{"compound": "C10H8CoN8O2", "space_group": "P-1", "method": "r2SCAN+rVV10", "shear modulus [GPa]": 11.2, "elastic modulus [GPa]": 28.8, "Poisson ratio (ν)": 0.28, "D_calc [g/cm3]": 1.89, "bulk modulus [GPa]": 17.5, "universal anisotropy factor AU": 2.7}
{"compound": "Pt3ZnSi5", "space_group": "C2/c", "method": "DFT-r2SCAN", "(ρλ)_max (worst transport axis) [×10⁻¹⁶ Ω m²]": 18.9}
{"compound": "Zr6NiIr5", "space_group": "Immm", "method": "DFT-r2SCAN", "imaginary part of the dielectric constant due to interband transitions at 0.5 eV": 98, "imaginary part of the dielectric constant due to interband transitions at 0.75 eV": 74, "imaginary part of the dielectric constant due to interband transitions at 1 eV": 38, "imaginary part of the dielectric constant due to interband transitions at 1.25 eV": 23, "imaginary part of the dielectric constant due to interband transitions at 1.5 eV": 19, "imaginary part of the dielectric constant due to interband transitions at 2 eV": 12}
{"compound": "Y3P2Se", "space_group": "P-3m1", "method": "DFT-r2SCAN", "wavelength of the dip in R(λ) [nm]": 750, "dip reflectance [%]": 9}
{"compound": "Hf3Zr3In2", "space_group": "Pmmm", "method": "DFT-r2SCAN", "CIELAB lightness": 80, "CIELAB red-green coordinate a*": 4, "b* value": 3, "C*ab": 5}
{"compound": "LaMgPtAl", "space_group": "C2/m", "method": "DFT-r2SCAN", "shear modulus [GPa]": 29.5, "elastic modulus [GPa]": 77.4, "Poisson ratio (ν)": 0.31, "D_calc [g/cm3]": 7.15, "bulk modulus [GPa]": 66.3, "universal anisotropy factor AU": 1.2}
{"compound": "K5ZnO2Te", "space_group": "P4/mmm", "method": "r2SCAN+rVV10", "formation energy from the elements [eV/atom]": -1.24}
{"compound": "Tl3PrY2Te6", "space_group": "C2/m", "method": "DFT-HSE06", "remark": "4f levels left out", "calculated bandgap [eV]": 0.98}